| crystal | space group | functional | bulk elastic modulus [GPa] |
|---|---|---|---|
| Sc2Te3 | P21/m | r²SCAN+rVV10 | 38 |
| MoW3S8 | P-6m2 | r²SCAN+rVV10 | 60 |
| platinum(IV) selenide | Cmcm | r2SCAN | 75 |
| InZnLa | P63/mmc | r2SCAN | 58 |
| ZrFe3Ge2 | P63/mmc | r2SCAN | 134 |
| Ga5Cu2Ti5 | C2/m | r2SCAN | 125 |
| AlZnTi4N2 | P-6m2 | r2SCAN | 162 |
| CaPdZnGe2 | I-4m2 | r2SCAN | 86 |
| CaBaSb | P4/nmm | r²SCAN+rVV10 | 31 |
| yttrium oxide fluoride | Fddd | r2SCAN | 135 |
| Ag2Pd2Sr7 | Imm2 | r2SCAN | 26 |
| Ir5W4V | P4/mmm | r2SCAN | 343 |
| In3CuAs2Se2 | P-4m2 | r²SCAN+rVV10 | 62 |
| GdNi2B2C | I4/mmm | r2SCAN | 190 |
| RhCoF6 | P-1 | r²SCAN+U | 39 |
| Zn3V2 | I4/mmm | r2SCAN | 113 |
| FeLi3K2O4 | P21/c | r²SCAN+U | 63 |
| thallium tetrafluoroaluminate | P4/mmm | r2SCAN | 69 |
| Cu5Sc4La | P4/mmm | r2SCAN | 86 |
| TlKBr4 | Pnna | r²SCAN+rVV10 | 14 |
| CeTl2S3 | C2/m | r²SCAN+rVV10 | 41 |
| Bi4Mg2ScBa2 | C2/m | r²SCAN+rVV10 | 38 |
| SnGe | F-43m | r2SCAN | 54 |
| YCo(CN)6 | P63/mmc | r2SCAN | 56 |